With r²SCAN+rVV10, we obtain for the reaction Si-CH3 + NH3 → Si-NH2 + CH4 of one molecule with one Si-CH3 bond in hydrogenated amorphous silicon carbide (SiC:H) with 42% H (modelled as Si40C44H60) (at one 1.86 Å bond picked for a low product, with the attacked Si bonded to 4 C, and the leaving C to 3 H and 1 Si at angles of 107°, 113° and 114° to the bond, in the product) (remark: the glass is a bond-switching model) a distance of the molecule's nitrogen atom from the attacked silicon atom of 1.70 Å.

Calculations on the reaction Si-CH3 + NH3 → Si-NH2 + CH4 of one molecule with one Si-CH3 bond in amorphous SiCN:H dielectric whose H atomic fraction is 39% (represented by Si36N22C28H54) (at one 1.87 Å bond picked as typical, with the attacked Si bonded to 2 N and 2 C, and the leaving C to 3 H and 1 Si at angles of 110°, 111° and 113° to the bond, in the product) with r²SCAN+rVV10 (remark: the glass is a bond-switching model) yield a distance of the molecule's nitrogen atom from the attacked silicon atom of 1.73 Å.